amorphous In-Ga-Zn oxide (In:Ga:Zn = 2:1:2), O atom (bonded to 3 In and 1 Zn; 2.45 Å from the defect) at an O vacancy holding one H (charge +1; as H on metal; the missing O was bonded to 2 In and 2 Zn; nearest metals In at 2.1 Å, In at 2.3 Å, Zn at 2.5 Å, Zn at 3.1 Å and In at 3.7 Å); LAK on r2SCAN geometries (remark: such values missed their lab check; a learned potential made the glass); oxygen-17 quadrupolar coupling C_Q: 2.12 MHz
am-InGaZnO₄, O atom (bonded to 1 In and 2 Ga; 2.99 Å from the defect) at an O vacancy (charge +2; the missing O was bonded to 1 Ga and 3 Zn; nearest metals Zn at 2.1 Å, Zn at 2.6 Å, Zn at 2.7 Å, Ga at 2.9 Å and In at 3.5 Å); LAK on r2SCAN geometries (remark: such values missed their lab check; a learned potential made the glass); oxygen-17 quadrupolar coupling C_Q: 5.55 MHz
amorphous In-Ga-Zn-O (In:Ga:Zn = 2:1:1), O atom (bonded to 1 In, 2 Ga and 1 Zn; 3.28 Å from the defect) at an O vacancy (charge 0; the missing O was bonded to 2 Ga and 1 Zn; nearest metals Zn at 1.5 Å, Ga at 1.6 Å, Ga at 2.3 Å, Ga at 2.5 Å and Ga at 3.4 Å); LAK on r2SCAN geometries (remark: such values missed their lab check; a learned potential made the glass); oxygen-17 quadrupolar coupling C_Q: -1.43 MHz
amorphous ternary oxide containing indium and zinc in a mole ratio of 1 to 3, O atom (bonded to 4 Zn; to 3 Zn without the defect; 3.12 Å from the defect) at interstitial H (charge +1; as a hydroxyl; nearest metals Zn at 2.3 Å, In at 2.5 Å, Zn at 2.7 Å, Zn at 2.7 Å and Zn at 2.8 Å); LAK on r2SCAN geometries (remark: such values missed their lab check; a learned potential made the glass; includes a lasting rearrangement of the glass); oxygen-17 quadrupolar coupling C_Q: -1.78 MHz
amorphous ternary oxide containing gallium and zinc in a mole ratio of 5 to 1, O atom (bonded to 3 Ga; 2.83 Å from the defect) at interstitial H (charge -1; as a hydroxyl; nearest metals Ga at 2.3 Å, Zn at 2.4 Å, Ga at 2.5 Å, Ga at 2.6 Å and Ga at 2.7 Å); LAK on r2SCAN geometries (remark: such values missed their lab check; a learned potential made the glass; metals trap two of the electrons, and in HSE06 such forms are almost never as stable as charge +1; includes a lasting rearrangement of the glass); oxygen-17 quadrupolar coupling C_Q: 4.64 MHz
amorphous In-Ga-Zn oxide (In:Ga:Zn = 1:1:4), O atom (bonded to 2 In and 2 Zn; 2.90 Å from the defect) at an O vacancy holding one H (charge +1; as H on metal; the missing O was bonded to 4 Zn; nearest metals Zn at 2.1 Å, Zn at 2.3 Å, Zn at 2.4 Å, Zn at 2.6 Å and Zn at 3.3 Å); r2SCAN meta-GGA (remark: such values missed their lab check; a learned potential made the glass; includes a lasting rearrangement of the glass); oxygen-17 quadrupolar coupling C_Q: -2.38 MHz; asymmetry parameter η of the electric field gradient tensor: 0.26
amorphous In-Ga-Zn-O (In:Ga:Zn = 2:2:1), O atom (bonded to 2 In, 1 Ga and 1 Zn; 3.22 Å from the defect) at interstitial H (charge -1; as a hydroxyl; nearest metals Ga at 2.4 Å, In at 2.4 Å, Zn at 2.5 Å, Zn at 2.7 Å and In at 3.1 Å); HSE06 on r2SCAN geometries (remark: such values missed their lab check; a learned potential made the glass; metals trap two of the electrons, and in HSE06 such forms are almost never as stable as charge +1; includes a lasting rearrangement of the glass); oxygen-17 quadrupolar coupling C_Q: 2.65 MHz
amorphous In-Ga-Zn oxide (In:Ga:Zn = 10:1:1), O atom (bonded to 4 In; 3.49 Å from the defect) at an O vacancy (charge +2; the missing O was bonded to 3 In and 1 Zn; nearest metals Zn at 2.3 Å, In at 2.3 Å, In at 2.4 Å, In at 2.7 Å and Zn at 3.1 Å); HSE06 on r2SCAN geometries (remark: such values missed their lab check; a learned potential made the glass); oxygen-17 quadrupolar coupling C_Q: 0.84 MHz
amorphous In-Zn oxide (In:Zn = 1:2), O atom (bonded to 2 In and 2 Zn; 3.63 Å from the defect) at an O vacancy holding two H (charge +2; as one H on metal and a hydroxyl; the missing O was bonded to 2 In and 2 Zn; nearest metals Zn at 1.9 Å, In at 2.0 Å, In at 2.3 Å, Zn at 3.0 Å and Zn at 3.5 Å); LAK on r2SCAN geometries (remark: such values missed their lab check; a learned potential made the glass); oxygen-17 quadrupolar coupling C_Q: 2.25 MHz
amorphous In-Ga-Zn-O (In:Ga:Zn = 1:4:1), O atom (bonded to 3 Ga; 3.27 Å from the defect) at an O vacancy (charge 0; the missing O was bonded to 3 Ga; nearest metals Ga at 1.6 Å, Ga at 1.7 Å, Ga at 2.4 Å, Ga at 2.8 Å and Ga at 3.2 Å); HSE06 on r2SCAN geometries (remark: such values missed their lab check; a learned potential made the glass); oxygen-17 quadrupolar coupling C_Q: 6.10 MHz
am-Ga₂O₃, O atom (bonded to 3 Ga; 3.27 Å from the defect) at interstitial H (charge -1; as a hydroxyl; nearest metals Ga at 2.3 Å, Ga at 2.5 Å, Ga at 2.6 Å, Ga at 2.9 Å and Ga at 3.2 Å); LAK on r2SCAN geometries (remark: such values missed their lab check; a learned potential made the glass; metals trap two of the electrons, and in HSE06 such forms are almost never as stable as charge +1; includes a lasting rearrangement of the glass); oxygen-17 quadrupolar coupling C_Q: 5.43 MHz
amorphous ternary oxide containing gallium and zinc in a mole ratio of 1 to 2, O atom (bonded to 2 Ga and 1 Zn; 2.70 Å from the defect) at interstitial H (charge +1; as a hydroxyl; nearest metals Ga at 2.4 Å, Zn at 2.5 Å, Zn at 2.5 Å, Zn at 2.6 Å and Zn at 2.8 Å); r2SCAN meta-GGA (remark: such values missed their lab check; a learned potential made the glass; includes a lasting rearrangement of the glass); oxygen-17 quadrupolar coupling C_Q: 4.20 MHz; asymmetry parameter η of the electric field gradient tensor: 0.31
amorphous In-Ga-Zn-O (In:Ga:Zn = 1:3:2), O atom (neighbours Ga at 1.85 Å (which has 4 O), Ga at 1.85 Å (4 O), Zn at 1.89 Å (3 O); 2.84 Å from the defect) at an O vacancy (charge 0; the missing O was bonded to 2 Ga and 1 Zn; nearest metals Ga at 1.5 Å, Ga at 1.8 Å, Zn at 2.7 Å, Ga at 3.4 Å and Zn at 3.5 Å); r2SCAN meta-GGA (remark: such values missed their lab check; a learned potential made the glass); oxygen-17 quadrupolar coupling C_Q: 5.56 MHz; asymmetry parameter η of the electric field gradient tensor: 0.22
amorphous ternary oxide containing indium and gallium in a mole ratio of 3 to 1, O atom (bonded to 2 In and 1 Ga at 1.88 to 2.10 Å), pristine, quenched model 4; r2SCAN with semicore states (remark: such values missed their lab check; a learned potential made the glass); oxygen-17 quadrupolar coupling C_Q: 6.21 MHz
amorphous In2O3, O atom (bonded to 4 In; 2.22 Å from the defect) at interstitial H (charge -1; as a hydroxyl; nearest metals In at 2.5 Å, In at 2.5 Å, In at 2.6 Å, In at 2.8 Å and In at 2.8 Å); HSE06 on r2SCAN geometries (remark: such values missed their lab check; a learned potential made the glass; it may ionize in a larger cell; metals trap two of the electrons, and in HSE06 such forms are almost never as stable as charge +1; includes a lasting rearrangement of the glass; the sign means little, as η is near 1); oxygen-17 quadrupolar coupling C_Q: 1.17 MHz
amorphous In-Ga-Zn-O (In:Ga:Zn = 1:3:6), O atom (bonded to 3 Zn; 1.65 Å from the defect) at interstitial H (charge +1; as a hydroxyl; nearest metals Zn at 2.4 Å, Ga at 2.5 Å, Zn at 2.6 Å, Zn at 2.8 Å and Zn at 2.9 Å); HSE06 on r2SCAN geometries (remark: such values missed their lab check; a learned potential made the glass); oxygen-17 quadrupolar coupling C_Q: 2.73 MHz
amorphous Ga-Zn oxide (Ga:Zn = 2:1), O atom (bonded to 3 Ga at 1.88 to 1.91 Å), defect-free, quenched sample 2; HSE06 on r2SCAN geometries (remark: such values missed their lab check; a learned potential made the glass); oxygen-17 quadrupolar coupling C_Q: 6.49 MHz
amorphous In-Ga-Zn oxide (In:Ga:Zn = 4:1:1), O atom (bonded to 2 In and 1 Zn; 3.92 Å from the defect) at interstitial H (charge -1; as H on metal; nearest metals In at 1.9 Å, Zn at 2.0 Å, In at 2.0 Å, Ga at 3.2 Å and In at 3.5 Å); r2SCAN meta-GGA (remark: such values missed their lab check; a learned potential made the glass; usually not the lowest form at this charge); oxygen-17 quadrupolar coupling C_Q: 5.16 MHz; asymmetry parameter η of the electric field gradient tensor: 0.15
amorphous In-Ga oxide (In:Ga = 1:5), O atom (bonded to 2 Ga; to 3 Ga without the defect; 2.50 Å from the defect) at an O vacancy (charge +2; the missing O was bonded to 2 In and 2 Ga; nearest metals Ga at 2.0 Å, In at 2.4 Å, In at 3.0 Å, Ga at 3.1 Å and In at 3.3 Å); r2SCAN meta-GGA (remark: such values missed their lab check; a learned potential made the glass; includes a lasting rearrangement of the glass; the sign means little, as η is near 1); oxygen-17 quadrupolar coupling C_Q: 5.66 MHz; asymmetry parameter η of the electric field gradient tensor: 0.94
amorphous In-Ga-Zn oxide (In:Ga:Zn = 1:2:1), O atom (bonded to 1 In and 3 Ga; 3.27 Å from the defect) at an O vacancy (charge +2; the missing O was bonded to 1 In and 2 Ga; nearest metals In at 1.8 Å, Ga at 1.9 Å, Ga at 2.2 Å, Ga at 3.5 Å and Zn at 3.7 Å); HSE06 on r2SCAN geometries (remark: such values missed their lab check; a learned potential made the glass; includes a lasting rearrangement of the glass; the sign means little, as η is near 1); oxygen-17 quadrupolar coupling C_Q: 2.75 MHz
amorphous ternary oxide containing gallium and zinc in a mole ratio of 1 to 1, O atom (bonded to 2 Ga and 1 Zn at 1.85 to 1.98 Å), pristine, quenched model 1; r2SCAN with semicore states (remark: such values missed their lab check; a learned potential made the glass); oxygen-17 quadrupolar coupling C_Q: -5.21 MHz